Relaxed structures from a DFT study of CH2CHNCH adsorbed on Al-terminated NiAl(100)

They can include metastable forms and reference structures, such as a clean host or a free molecule. Learned potentials proposed many of the starting structures, and made any amorphous part.

A slab (Al48C3H4NNi36), relaxed in rev-vdW-DF2 with the first 48 atoms held:
92
Lattice="10.3862 0 0 -3.9947 9.5872 0 0 0 27.5" pbc="T T F"
Al 1.997 0.4 6
Al 5.992 1.198 6
Al -0.399 1.997 6
Al 3.595 2.796 6
Al 7.59 3.595 6
Al 1.198 4.394 6
Al 5.193 5.193 6
Al -1.198 5.992 6
Al 2.796 6.791 6
Al 6.791 7.59 6
Al 0.399 8.389 6
Al 4.394 9.188 6
Ni 0 0 7.44
Ni 3.995 0.799 7.44
Ni 7.989 1.598 7.44
Ni 1.598 2.397 7.44
Ni 5.593 3.196 7.44
Ni -0.799 3.995 7.44
Ni 3.196 4.794 7.44
Ni 7.19 5.593 7.44
Ni 0.799 6.392 7.44
Ni 4.794 7.19 7.44
Ni -1.598 7.989 7.44
Ni 2.397 8.788 7.44
Al 1.997 0.4 8.881
Al 5.992 1.198 8.881
Al -0.399 1.997 8.881
Al 3.595 2.796 8.881
Al 7.59 3.595 8.881
Al 1.198 4.394 8.881
Al 5.193 5.193 8.881
Al -1.198 5.992 8.881
Al 2.796 6.791 8.881
Al 6.791 7.59 8.881
Al 0.399 8.389 8.881
Al 4.394 9.188 8.881
Ni 0 0 10.321
Ni 3.995 0.799 10.321
Ni 7.989 1.598 10.321
Ni 1.598 2.397 10.321
Ni 5.593 3.196 10.321
Ni -0.799 3.995 10.321
Ni 3.196 4.794 10.321
Ni 7.19 5.593 10.321
Ni 0.799 6.392 10.321
Ni 4.794 7.19 10.321
Ni -1.598 7.989 10.321
Ni 2.397 8.788 10.321
Al 6.797 7.612 11.75
Al 2 0.411 11.767
Al 6.025 1.193 11.753
Al -0.414 2.011 11.761
Al 3.584 2.8 11.781
Al 7.565 3.59 11.756
Al 1.213 4.425 11.793
Al 5.166 5.16 11.775
Al -1.182 6.029 11.761
Al 2.794 6.765 11.814
Al 0.418 8.346 11.766
Al 4.385 9.174 11.781
Ni 4.074 0.751 13.086
Ni 7.188 5.62 13.148
Ni -0.008 0.04 13.239
Ni 1.575 2.402 13.2
Ni -0.84 4.061 13.155
Ni 4.844 7.141 13.187
Ni 7.998 1.599 13.255
Ni 5.533 3.131 13.287
Ni -1.597 8.066 13.263
Ni 2.351 8.797 13.34
Ni 3.195 4.676 13.427
Ni 0.812 6.403 13.397
Al -0.445 2.07 14.616
Al 7.591 3.656 14.564
Al 1.129 4.337 14.647
Al 5.241 5.16 14.622
Al -1.259 6.012 14.598
Al 2.871 6.778 14.628
Al 6.794 7.579 14.596
Al 4.433 9.142 14.595
Al 1.877 0.432 14.663
Al 6.1 1.253 14.692
Al 3.553 2.566 14.724
Al 0.309 8.415 14.681
C 3.128 1.016 16.111
N 0.078 9.487 16.311
C 5.29 0.151 16.809
C 5.914 1.412 16.898
H 5.31 2.308 17.044
H 1.927 8.852 16.955
H 2.772 1.395 17.085
H 6.905 1.442 17.358

A slab (Al48C3H4NNi36), relaxed in rev-vdW-DF2 with the first 48 atoms held:
92
Lattice="10.3862 0 0 -3.9947 9.5872 0 0 0 27.5" pbc="T T F"
Al 1.997 0.4 6
Al 5.992 1.198 6
Al -0.399 1.997 6
Al 3.595 2.796 6
Al 7.59 3.595 6
Al 1.198 4.394 6
Al 5.193 5.193 6
Al -1.198 5.992 6
Al 2.796 6.791 6
Al 6.791 7.59 6
Al 0.399 8.389 6
Al 4.394 9.188 6
Ni 0 0 7.44
Ni 3.995 0.799 7.44
Ni 7.989 1.598 7.44
Ni 1.598 2.397 7.44
Ni 5.593 3.196 7.44
Ni -0.799 3.995 7.44
Ni 3.196 4.794 7.44
Ni 7.19 5.593 7.44
Ni 0.799 6.392 7.44
Ni 4.794 7.19 7.44
Ni -1.598 7.989 7.44
Ni 2.397 8.788 7.44
Al 1.997 0.4 8.881
Al 5.992 1.198 8.881
Al -0.399 1.997 8.881
Al 3.595 2.796 8.881
Al 7.59 3.595 8.881
Al 1.198 4.394 8.881
Al 5.193 5.193 8.881
Al -1.198 5.992 8.881
Al 2.796 6.791 8.881
Al 6.791 7.59 8.881
Al 0.399 8.389 8.881
Al 4.394 9.188 8.881
Ni 0 0 10.321
Ni 3.995 0.799 10.321
Ni 7.989 1.598 10.321
Ni 1.598 2.397 10.321
Ni 5.593 3.196 10.321
Ni -0.799 3.995 10.321
Ni 3.196 4.794 10.321
Ni 7.19 5.593 10.321
Ni 0.799 6.392 10.321
Ni 4.794 7.19 10.321
Ni -1.598 7.989 10.321
Ni 2.397 8.788 10.321
Al 2.012 0.369 11.767
Al 6.023 1.197 11.79
Al -0.44 1.993 11.751
Al 3.629 2.795 11.767
Al 7.561 3.592 11.789
Al 1.187 4.433 11.752
Al 5.165 5.177 11.777
Al -1.207 6.019 11.789
Al 2.79 6.762 11.784
Al 6.795 7.621 11.777
Al 0.413 8.36 11.79
Al 4.418 9.205 11.784
Ni 1.58 2.409 12.98
Ni 4.018 0.783 13.196
Ni -0.812 4.003 13.211
Ni 7.127 5.634 13.175
Ni 4.791 7.192 13.233
Ni 2.467 8.742 13.219
Ni 0.064 0.076 13.321
Ni 3.147 4.706 13.322
Ni 8.005 1.638 13.366
Ni 5.566 3.16 13.352
Ni 0.768 6.36 13.367
Ni -1.575 8.027 13.352
Al 5.991 1.133 14.636
Al -0.323 2.062 14.622
Al 7.579 3.671 14.632
Al 1.165 4.298 14.629
Al 5.171 5.2 14.615
Al -1.273 5.973 14.633
Al 2.813 6.75 14.625
Al 6.776 7.605 14.615
Al 0.46 8.414 14.636
Al 4.439 9.188 14.624
Al 2.047 0.463 14.692
Al 3.552 2.725 14.688
C 2.18 2.007 16.021
N 0.921 2.846 16.025
H 2.522 1.793 17.041
H -0.553 3.817 17.149
C 0.341 3.192 17.273
C 0.743 2.851 18.505
H 1.615 2.233 18.708
H 0.172 3.204 19.361

A slab (Al48C3H4NNi36), relaxed in rev-vdW-DF2 with the first 48 atoms held:
92
Lattice="10.3862 0 0 -3.9947 9.5872 0 0 0 27.5" pbc="T T F"
Al 1.997 0.4 6
Al 5.992 1.198 6
Al -0.399 1.997 6
Al 3.595 2.796 6
Al 7.59 3.595 6
Al 1.198 4.394 6
Al 5.193 5.193 6
Al -1.198 5.992 6
Al 2.796 6.791 6
Al 6.791 7.59 6
Al 0.399 8.389 6
Al 4.394 9.188 6
Ni 0 0 7.44
Ni 3.995 0.799 7.44
Ni 7.989 1.598 7.44
Ni 1.598 2.397 7.44
Ni 5.593 3.196 7.44
Ni -0.799 3.995 7.44
Ni 3.196 4.794 7.44
Ni 7.19 5.593 7.44
Ni 0.799 6.392 7.44
Ni 4.794 7.19 7.44
Ni -1.598 7.989 7.44
Ni 2.397 8.788 7.44
Al 1.997 0.4 8.881
Al 5.992 1.198 8.881
Al -0.399 1.997 8.881
Al 3.595 2.796 8.881
Al 7.59 3.595 8.881
Al 1.198 4.394 8.881
Al 5.193 5.193 8.881
Al -1.198 5.992 8.881
Al 2.796 6.791 8.881
Al 6.791 7.59 8.881
Al 0.399 8.389 8.881
Al 4.394 9.188 8.881
Ni 0 0 10.321
Ni 3.995 0.799 10.321
Ni 7.989 1.598 10.321
Ni 1.598 2.397 10.321
Ni 5.593 3.196 10.321
Ni -0.799 3.995 10.321
Ni 3.196 4.794 10.321
Ni 7.19 5.593 10.321
Ni 0.799 6.392 10.321
Ni 4.794 7.19 10.321
Ni -1.598 7.989 10.321
Ni 2.397 8.788 10.321
Al 2.024 0.386 11.746
Al -0.43 1.984 11.705
Al 1.188 4.434 11.738
Al 5.985 1.205 11.789
Al 3.649 2.811 11.789
Al 7.526 3.601 11.79
Al 5.181 5.174 11.821
Al -1.222 6.027 11.774
Al 2.813 6.763 11.776
Al 6.81 7.561 11.79
Al 0.413 8.386 11.775
Al 4.414 9.189 11.765
Ni 1.584 2.409 12.979
Ni -0.86 3.998 13.137
Ni 4 0.831 13.241
Ni 7.949 1.629 13.229
Ni 4.821 7.22 13.242
Ni 2.445 8.741 13.186
Ni 3.109 4.709 13.338
Ni 0.813 6.409 13.303
Ni -1.552 8.085 13.287
Ni -3.905 9.577 13.256
Ni 7.139 5.501 13.368
Ni 5.601 3.164 13.511
Al -0.384 1.975 14.436
Al -1.207 6.046 14.536
Al 1.074 4.321 14.588
Al 2.825 6.775 14.624
Al 6.819 7.577 14.624
Al 0.448 8.434 14.636
Al 4.424 9.222 14.599
Al 2.011 0.494 14.695
Al 6.011 1.101 14.669
Al 3.503 2.751 14.742
Al 5.119 5.22 14.669
Al 7.725 3.543 14.812
N 0.844 2.934 15.974
C 2.063 2.081 16.069
C -0.321 2.548 16.607
C 8.834 3.366 16.665
H -1.338 4.423 16.908
H 2.272 1.841 17.125
H -0.24 1.638 17.216
H 8.153 2.944 17.418

A slab (Al48C3H4NNi36), relaxed in rev-vdW-DF2 with the first 48 atoms held:
92
Lattice="10.3862 0 0 -3.9947 9.5872 0 0 0 27.5" pbc="T T F"
Al 1.997 0.4 6
Al 5.992 1.198 6
Al -0.399 1.997 6
Al 3.595 2.796 6
Al 7.59 3.595 6
Al 1.198 4.394 6
Al 5.193 5.193 6
Al -1.198 5.992 6
Al 2.796 6.791 6
Al 6.791 7.59 6
Al 0.399 8.389 6
Al 4.394 9.188 6
Ni 0 0 7.44
Ni 3.995 0.799 7.44
Ni 7.989 1.598 7.44
Ni 1.598 2.397 7.44
Ni 5.593 3.196 7.44
Ni -0.799 3.995 7.44
Ni 3.196 4.794 7.44
Ni 7.19 5.593 7.44
Ni 0.799 6.392 7.44
Ni 4.794 7.19 7.44
Ni -1.598 7.989 7.44
Ni 2.397 8.788 7.44
Al 1.997 0.4 8.881
Al 5.992 1.198 8.881
Al -0.399 1.997 8.881
Al 3.595 2.796 8.881
Al 7.59 3.595 8.881
Al 1.198 4.394 8.881
Al 5.193 5.193 8.881
Al -1.198 5.992 8.881
Al 2.796 6.791 8.881
Al 6.791 7.59 8.881
Al 0.399 8.389 8.881
Al 4.394 9.188 8.881
Ni 0 0 10.321
Ni 3.995 0.799 10.321
Ni 7.989 1.598 10.321
Ni 1.598 2.397 10.321
Ni 5.593 3.196 10.321
Ni -0.799 3.995 10.321
Ni 3.196 4.794 10.321
Ni 7.19 5.593 10.321
Ni 0.799 6.392 10.321
Ni 4.794 7.19 10.321
Ni -1.598 7.989 10.321
Ni 2.397 8.788 10.321
Al 1.992 0.369 11.784
Al 5.997 1.23 11.776
Al -0.386 1.969 11.788
Al 3.619 2.813 11.783
Al 7.605 3.566 11.766
Al 1.23 4.392 11.789
Al 5.153 5.19 11.753
Al -1.168 5.99 11.766
Al 2.766 6.79 11.785
Al 6.778 7.627 11.752
Al 0.373 8.373 11.777
Al 4.387 9.215 11.789
Ni 7.17 5.602 12.987
Ni 3.994 0.803 13.229
Ni 1.667 2.347 13.214
Ni -0.773 3.981 13.193
Ni 4.775 7.197 13.218
Ni 2.335 8.836 13.183
Ni 8.014 1.637 13.35
Ni 5.654 3.273 13.317
Ni 0.766 6.355 13.343
Ni -1.645 7.9 13.32
Ni 3.214 4.832 13.363
Ni 6.367 9.559 13.365
Al 2.018 0.358 14.628
Al 5.978 1.22 14.616
Al -0.337 2.025 14.636
Al 3.636 2.796 14.626
Al 1.201 4.328 14.637
Al 5.259 5.252 14.638
Al 2.776 6.866 14.613
Al 6.755 7.491 14.618
Al 0.378 8.399 14.616
Al 4.327 9.171 14.627
Al 7.643 3.661 14.682
Al -1.232 5.924 14.695
C 7.783 5.203 16.019
N 6.486 6.021 16.015
H 8.063 4.963 17.057
H 4.075 5.8 17.302
C 6.1 6.457 17.312
C 4.873 6.328 17.831
H 6.903 6.943 17.882
H 4.637 6.747 18.808

A slab (Al48C3H4NNi36), relaxed in rev-vdW-DF2 with the first 48 atoms held:
92
Lattice="10.3862 0 0 -3.9947 9.5872 0 0 0 27.5" pbc="T T F"
Al 1.997 0.4 6
Al 5.992 1.198 6
Al -0.399 1.997 6
Al 3.595 2.796 6
Al 7.59 3.595 6
Al 1.198 4.394 6
Al 5.193 5.193 6
Al -1.198 5.992 6
Al 2.796 6.791 6
Al 6.791 7.59 6
Al 0.399 8.389 6
Al 4.394 9.188 6
Ni 0 0 7.44
Ni 3.995 0.799 7.44
Ni 7.989 1.598 7.44
Ni 1.598 2.397 7.44
Ni 5.593 3.196 7.44
Ni -0.799 3.995 7.44
Ni 3.196 4.794 7.44
Ni 7.19 5.593 7.44
Ni 0.799 6.392 7.44
Ni 4.794 7.19 7.44
Ni -1.598 7.989 7.44
Ni 2.397 8.788 7.44
Al 1.997 0.4 8.881
Al 5.992 1.198 8.881
Al -0.399 1.997 8.881
Al 3.595 2.796 8.881
Al 7.59 3.595 8.881
Al 1.198 4.394 8.881
Al 5.193 5.193 8.881
Al -1.198 5.992 8.881
Al 2.796 6.791 8.881
Al 6.791 7.59 8.881
Al 0.399 8.389 8.881
Al 4.394 9.188 8.881
Ni 0 0 10.321
Ni 3.995 0.799 10.321
Ni 7.989 1.598 10.321
Ni 1.598 2.397 10.321
Ni 5.593 3.196 10.321
Ni -0.799 3.995 10.321
Ni 3.196 4.794 10.321
Ni 7.19 5.593 10.321
Ni 0.799 6.392 10.321
Ni 4.794 7.19 10.321
Ni -1.598 7.989 10.321
Ni 2.397 8.788 10.321
Al 1.994 0.41 11.731
Al -1.173 5.971 11.748
Al 0.432 8.381 11.734
Al 5.98 1.203 11.756
Al -0.462 1.964 11.76
Al 3.587 2.811 11.761
Al 7.551 3.598 11.79
Al 1.194 4.417 11.767
Al 5.221 5.231 11.841
Al 2.848 6.812 11.773
Al 6.78 7.573 11.77
Al 4.39 9.153 11.83
Ni -1.556 7.995 13.056
Ni 3.984 0.783 13.203
Ni 1.497 2.397 13.173
Ni -0.848 3.948 13.166
Ni 3.199 4.795 13.218
Ni -3.939 9.552 13.204
Ni 5.548 3.125 13.295
Ni 7.287 5.658 13.343
Ni 0.963 6.442 13.323
Ni 2.311 8.871 13.299
Ni 7.799 1.583 13.354
Ni 5.25 7.216 13.677
Al -1.058 5.915 14.543
Al 3.002 6.869 14.531
Al 1.965 0.533 14.58
Al -0.488 1.983 14.575
Al 3.506 2.815 14.585
Al 7.585 3.626 14.628
Al 1.195 4.365 14.595
Al 0.289 8.352 14.591
Al 4.449 9.222 14.606
Al 5.224 5.084 14.673
Al 5.853 1.17 14.83
Al -3.124 7.723 14.927
C -2.028 8.914 16.22
N -0.554 8.904 16.279
C 5.521 0.498 16.821
H 2.179 9.196 16.835
C 4.105 0.182 17.016
H -2.463 9.289 17.16
H 5.88 1.217 17.568
H 3.517 0.806 17.706
